Calculated properties

Q: What does transition-state theory on rev-vdW-DF2//r²SCAN+rVV10 give for the reaction C4H12NOSi* + H* → C4H13NOSi at a full inhibitor layer of bis(dimethylamino)dimethylsilane (bound by SiMe2(NMe2)2 + H* → SiC4H12N* + C2H7N; 2.1 per nm²) on amorphous SiO2 film surface with an areal OH density of 4.1/nm² (1.45 nm² cell) (remark: r2SCAN+rVV10 missed its lab check on layers' densities and losses; a lower path may exist; one patch of a glass that a learned potential made; the adsorbed product is no minimum; the loss may only thin the layer; the products lie above the transition state; the slab has a lower form)?
A: The log10 of the net rate per site in s⁻¹ at 150 °C, for this reaction in the absence of competing ones is -6.0, the log10 of the net rate per site in s⁻¹ at 250 °C, for this reaction in the absence of competing ones is -2.0, the log10 of the net rate per site in s⁻¹ at 350 °C, for this reaction in the absence of competing ones is 0.6 and the log10 of the net rate per site in s⁻¹ at 450 °C, for this reaction in the absence of competing ones is 2.5.